{"compound": "Zr3FeC", "space_group": "Cmcm", "method": "r2SCAN", "compression modulus [GPa]": 128}
{"compound": "Li4SrLa15Co4O32", "space_group": "C2", "method": "r²SCAN+U", "shear modulus [GPa]": 81, "modulus of elasticity in tension [GPa]": 204}
{"compound": "Pd3Al2S6", "space_group": "Im-3m", "method": "HSE06", "theoretical band gap [eV]": 0.7}
{"compound": "BaGe2NbN5", "space_group": "P21/c", "method": "r2SCAN", "magnetic moment [μB per atom]": 0.0}
{"compound": "HfFeSi3", "space_group": "Pnma", "method": "r2SCAN", "formation enthalpy [eV/atom]": -0.4}
{"compound": "Mg3NiMo4N8", "space_group": "P63/mmc", "method": "r2SCAN", "volumetric mass density [g/cm³]": 6.79, "formation energy ΔEcp relative to the most competing phases [meV/atom]": 10, "energy of cohesion [eV/atom]": 5.29}
{"compound": "ordered BaTe0.2S0.8", "space_group": "P63/mmc", "method": "r²SCAN+rVV10", "formation enthalpy [eV/atom]": -2.4}
{"compound": "YBiCoO6", "space_group": "P21/c", "method": "r²SCAN+U+rVV10", "atomic volume [A^3/atom]": 12}
{"compound": "Sc2GaTiO5", "space_group": "P63/mmc", "method": "r²SCAN+U", "remark": "the magnetic order is undecided", "largest local moment [Bohr magnetons]": 0.49, "magnetic polarization J [T]": 0.08, "modulus of the electron spin polarization P(EF) [%]": 70, "magnetic energy difference ΔE = E_other − EFM (lowest-energy other order) [meV per magnetic atom]": 0.0}
{"compound": "V3Mn4Ga", "space_group": "Im-3m", "method": "BEEF-vdW", "atomic volume [A^3/atom]": 12}
{"compound": "HfMn7Co16Si8", "space_group": "Fm-3m", "method": "r2SCAN", "formation enthalpy [eV/atom]": -0.5}
{"compound": "LiIr2B", "space_group": "P4/mmm", "method": "r2SCAN", "formation enthalpy [eV/atom]": 0.1}
{"compound": "SiO2", "space_group": "I-42d", "method": "PBE0", "theoretical band gap [eV]": 8.5, "lab value": "SiO2 (phase not stated): band gap = 9.0 eV (indirect)"}
{"compound": "SrFe4Si2P2", "space_group": "P4/nmm", "method": "r2SCAN", "formation enthalpy [eV/atom]": -0.5}
{"compound": "Pm3Ag2", "space_group": "P4/mmm", "system": "(105)-oriented surface", "method": "r2SCAN", "E_vac − EF [eV]": 3.3}
{"compound": "Tl5Te2Cl", "space_group": "I4/mcm", "method": "G0W0@HSE06 with spin-orbit coupling", "signed inversion gap at the G0W0 level (negative when bands are inverted) [eV]": 0.79, "energy margin of the topological classification (G0W0) [eV]": 0.79, "lasting inversion energy E_inv at the G_0W_0 level [eV]": 0.79}
{"compound": "Sc5Co4Pd6Al4Sb", "space_group": "I-4", "method": "r2SCAN", "formation enthalpy [eV/atom]": -0.7}
{"compound": "FeMo2O4", "space_group": "I41/amd", "method": "r²SCAN+U", "remark": "the magnetic order is undecided", "largest local moment [Bohr magnetons]": 3.37, "magnetic polarization J [T]": 0.00}
{"compound": "Ge3Se7", "space_group": "R-3m", "method": "r²SCAN+rVV10", "volumetric mass density [g/cm³]": 5.36, "formation energy ΔEcp relative to the most competing phases [meV/atom]": 207, "energy of cohesion [eV/atom]": 3.17, "D(EF) [per eV per atom]": 0.15, "lab value": "Ge0.30Se0.70 (alloy, amorphous): density = 4.34 g/cm³"}
{"compound": "CaMo", "space_group": "P4/nmm", "method": "r2SCAN", "atomic volume [A^3/atom]": 29}
{"compound": "CsNaSrSi4", "space_group": "P213", "method": "HSE06", "theoretical minimum direct energy gap [eV]": 2.24, "theoretical Eg^SOC [eV]": 2.19}
{"compound": "U3N5", "space_group": "P63/mmc", "method": "r2SCAN", "magnetic moment [μB per atom]": 0.4}
{"compound": "Cu3MnCr4O12", "space_group": "Im-3", "method": "r2SCAN", "formation enthalpy [eV/atom]": -1.7}
{"compound": "Nb6Sn5", "space_group": "P63/mmc", "method": "r2SCAN", "formation enthalpy [eV/atom]": -0.1}